Within DFT-PBEsol, CaY2CrO6 in R-3 is found to have an electronic density of states near the Fermi level (within about 0.2 eV) of 0.561 states/eV per atom, a spin polarisation in the vicinity of the Fermi level of 100 % and a largest local magnetic moment (spin contribution) of 1.859 μB.

Ru<sub>2</sub>Cl<sub>5</sub>Br in Amm2 (+3% biaxial strain in the (001) plane) was studied in DFT (LDA), where its electronic density of states near the Fermi level (within about 0.2 eV) equals 0.806 states/eV per atom.

Within DFT-PBEsol, Sr<sub>3</sub>Zr<sub>3</sub>Co<sub>2</sub>Ni<sub>2</sub> in Cm (-0.5% biaxial strain in the (100) plane) is found to have an electronic density of states near the Fermi level (within about 0.2 eV) of 0.986 states/eV per atom, a ΔE vs. the undeformed cell of 0.396 meV per atom and a mean in-plane stress σ<sub>∥</sub> (positive = tensile) of -0.412 GPa.

Within DFT-PBEsol, Ti3MoCN3 in Amm2 (-1% biaxial strain in the (001) plane) is found to have an electronic density of states near the Fermi level (within about 0.2 eV) of 0.334 states/eV per atom, a ΔE vs. the undeformed cell of 4.659 meV per atom and a mean in-plane stress σ<sub>∥</sub> (positive = tensile) of -7.757 GPa.

MoCSi in I4mm (+3% biaxial strain in the (001) plane, other dimensions held) was studied in DFT (LDA), where its electronic density of states near the Fermi level (within about 0.2 eV) equals 0.724 states/eV per atom and its average band velocity magnitude at E<sub>F</sub> equals 4.195 10⁵ m/s.

Within DFT (LDA), Fe3NiB2 in Fmm2 is found to have an electronic density of states near the Fermi level (within about 0.2 eV) of 0.997 states/eV per atom, a spin polarisation in the vicinity of the Fermi level of -22.13 % and a largest local magnetic moment (spin contribution) of 1.757 μB.

V<sub>3</sub>Ga (vanadium-gallium) in Cmmm was studied in DFT-PBE (remark: doubtful), where its electronic density of states near the Fermi level (within about 0.2 eV) equals 1.197 states/eV per atom.

Sc<sub>2</sub>AgCu in P4mm was studied in AM05, where its electronic density of states near the Fermi level (within about 0.2 eV) equals 1.313 states/eV per atom and its average band velocity magnitude at E<sub>F</sub> equals 1.677 10⁵ m/s.